Computed values

ordered Hf0.75Ti0.25O2 [C2/m], -2.4% (001) biaxial strain, out-of-plane dimension fixed / HSE06 / theoretical smallest direct gap: 4.467 eV
Mg3Ge2ZnO6 [Pm] / HSE06 / theoretical smallest direct gap: 3.442 eV / hole mass (harmonic mean over directions): 2.296 m_e